Simulation summary

Cl–Sn pair (neutral atoms, isolated), lowest-energy state found, with respect to the isolated atoms by scalar-relativistic CCSD(T) (remark: not checked against measurements) => interatomic potential energy U(r) at r = 1 Å 136.4 eV, interatomic potential energy U(r) at r = 1.1 Å 91.56 eV, interatomic potential energy U(r) at r = 1.2 Å 61.66 eV, interatomic potential energy U(r) at r = 1.3 Å 40.91 eV, interatomic potential energy U(r) at r = 1.4 Å 26.32 eV, interatomic potential energy U(r) at r = 1.5 Å 16.11 eV
Cr–Te pair (neutral atoms, isolated), lowest-energy state found, with respect to the isolated atoms by scalar-relativistic MP2 (remark: not checked against measurements) => interatomic potential energy U(r) at r = 1 Å 171.0 eV, interatomic potential energy U(r) at r = 1.1 Å 110.5 eV, interatomic potential energy U(r) at r = 1.2 Å 71.22 eV, interatomic potential energy U(r) at r = 1.3 Å 47.76 eV, interatomic potential energy U(r) at r = 1.4 Å 31.17 eV, interatomic potential energy U(r) at r = 1.5 Å 20.32 eV
Au–Tl pair (neutral atoms, isolated), lowest-energy state found, with respect to the isolated atoms by scalar-relativistic LDA (remark: not checked against measurements; lacks spin-orbit coupling, which matters here) => interatomic potential energy U(r) at r = 2 Å 0.723 eV, interatomic potential energy U(r) at r = 2.2 Å -2.424 eV, interatomic potential energy U(r) at r = 2.4 Å -3.540 eV
Ti–Ga pair (neutral atoms, isolated), lowest-energy state found, with respect to the isolated atoms by scalar-relativistic r2SCAN (remark: not checked against measurements) => interatomic potential energy U(r) at r = 0.25 Å 7472.4 eV, interatomic potential energy U(r) at r = 0.3 Å 4833.5 eV, interatomic potential energy U(r) at r = 0.35 Å 3306.6 eV, interatomic potential energy U(r) at r = 0.4 Å 2363.4 eV, interatomic potential energy U(r) at r = 0.45 Å 1673.5 eV, interatomic potential energy U(r) at r = 0.5 Å 1182.1 eV
an isolated pair of neutral Cl and Os atoms, lowest electronic state found, relative to the separate atoms by scalar-relativistic r2SCAN (remark: not checked against measurements; lacks spin-orbit coupling, which matters here) => interatomic potential energy U(r) at r = 1.6 Å 3.834 eV, interatomic potential energy U(r) at r = 1.8 Å -1.688 eV, interatomic potential energy U(r) at r = 2 Å -3.471 eV
an isolated pair of neutral Ne and Cr atoms, lowest electronic state found, relative to the separate atoms by scalar-relativistic Hartree-Fock (remark: not checked against measurements) => interatomic potential energy U(r) at r = 2.6 Å 0.232 eV, interatomic potential energy U(r) at r = 2.8 Å 0.154 eV
Sr–Rh pair (neutral atoms, isolated), lowest-energy state found, with respect to the isolated atoms by scalar-relativistic Hartree-Fock (remark: not checked against measurements) => interatomic potential energy U(r) at r = 0.3 Å 10295.2 eV, interatomic potential energy U(r) at r = 0.35 Å 6977.0 eV, interatomic potential energy U(r) at r = 0.4 Å 4969.2 eV, interatomic potential energy U(r) at r = 0.45 Å 3491.3 eV, interatomic potential energy U(r) at r = 0.5 Å 2507.4 eV, interatomic potential energy U(r) at r = 0.6 Å 1407.8 eV
Te–W pair (neutral atoms, isolated), lowest-energy state found, with respect to the isolated atoms by scalar-relativistic r2SCAN (remark: not checked against measurements; lacks spin-orbit coupling, which matters here) => interatomic potential energy U(r) at r = 1.8 Å 7.503 eV, interatomic potential energy U(r) at r = 2 Å 0.637 eV, interatomic potential energy U(r) at r = 2.2 Å -2.240 eV, interatomic potential energy U(r) at r = 2.4 Å -3.142 eV